Computed values

According to optB88-vdW, AuCuSr$_4$Sb$_2$ (P4/mmm) has a volume of 30.4 Å³/atom.